Simulation summary

[HSE06] TiCrC [R3m], neutral Cr_i, 36-atom cell: density of electronic states g(E) within roughly 0.4 eV on either side of the Fermi level = 0.522 states/eV per atom
[vdW-DF3-opt2] Ga6PSb5 [Pm], neutral V_Sb (site 2 of 5), 24-atom cell: density of electronic states g(E) within roughly 0.4 eV on either side of the Fermi level = 0.143 states/eV per atom
[LDA] Zr2VSe6 [C2/m]: density of electronic states g(E) within roughly 0.4 eV on either side of the Fermi level = 0.523 states/eV per atom, spin polarisation in the vicinity of the Fermi level = 54.57 %, largest local magnetic moment (spin contribution) = 1.057 μ_B
[LDA] NbWSSe3 [Pmn21], P_S, 1 in 4: density of electronic states g(E) within roughly 0.4 eV on either side of the Fermi level = 0.485 states/eV per atom
[rev-vdW-DF2] PtZn7 [Fm-3m], Pd substituting for Pt, 25% Pd: density of electronic states g(E) within roughly 0.4 eV on either side of the Fermi level = 0.259 states/eV per atom
[SCAN+rVV10] MgYAl [P31m]: density of electronic states g(E) within roughly 0.4 eV on either side of the Fermi level = 0.334 states/eV per atom
[rVV10] Ta2Ni5 [C2/c]: density of electronic states g(E) within roughly 0.4 eV on either side of the Fermi level = 0.848 states/eV per atom
[r2SCAN] Ba2SrFeO6 [I4/m], N substituting for O (site 1 of 2), 1 in 24: density of electronic states g(E) within roughly 0.4 eV on either side of the Fermi level = 0.384 states/eV per atom, spin polarisation in the vicinity of the Fermi level = -81.26 %, total magnetic moment per cell = 17 μ_B, largest local magnetic moment (spin contribution) = 2.449 μ_B
[r²SCAN+SOC] Pt4CuSe8 [R-3m], neutral Pt_i, 26-atom cell: density of electronic states g(E) within roughly 0.4 eV on either side of the Fermi level = 0.237 states/eV per atom
[r2SCAN] Ca2Pd4Ge3Si [C222], La_Ca, 1 in 6: density of electronic states g(E) within roughly 0.4 eV on either side of the Fermi level = 0.432 states/eV per atom
[BEEF-vdW] PtPd9Bi2 [P4/mmm], Zn_Pd (site 2 of 4), 1 in 18: density of electronic states g(E) within roughly 0.4 eV on either side of the Fermi level = 0.786 states/eV per atom
[optPBE-vdW] Ta4Nb2MoWCo4 [Amm2]: density of electronic states g(E) within roughly 0.4 eV on either side of the Fermi level = 0.950 states/eV per atom
[r²SCAN+rVV10] CoCrFeO4 [Imma] (remark: not the ground state): density of electronic states g(E) within roughly 0.4 eV on either side of the Fermi level = 0.234 states/eV per atom, spin polarisation in the vicinity of the Fermi level = -27.09 %, largest local magnetic moment (spin contribution) = 3.864 μ_B
[mBEEF] TiPt4Se8Te2 [P3m1]: density of electronic states g(E) within roughly 0.4 eV on either side of the Fermi level = 0.323 states/eV per atom, spin polarisation in the vicinity of the Fermi level = 17.78 %, largest local magnetic moment (spin contribution) = 0.213 μ_B
[optB88-vdW] Sr3Nb2O7 [I4/mmm], Ta substituting for Nb, 1 in 4: density of electronic states g(E) within roughly 0.4 eV on either side of the Fermi level = 0.234 states/eV per atom
[PBEsol] diiron silicide (Fe2Si) [P-3m1], In_Si, 1 in 12: density of electronic states g(E) within roughly 0.4 eV on either side of the Fermi level = 0.742 states/eV per atom, spin polarisation in the vicinity of the Fermi level = 20.95 %, total magnetic moment per cell = 23.5 μ_B, largest local magnetic moment (spin contribution) = 2.519 μ_B